DFT results

## gaseous CoCp(C2Me2)⁺, quartet, cation of: (2-butyne)(cyclopentadienyl)cobalt
B2GP-PLYP-D3(BJ)//ωB97X-D3(BJ) results
remark: the doublet is spin-contaminated, so the true gap may differ much
electronic energy of the doublet relative to the quartet: 0.45 eV

## gaseous Cr(CO)4(NCMe)⁺, quartet, cation of: (acetonitrile)tetracarbonylchromium
PBE0-D3(BJ)//ωB97X-D3(BJ) results
remark: a ground state's spin is unsure
electronic energy of the doublet relative to the quartet: 0.15 eV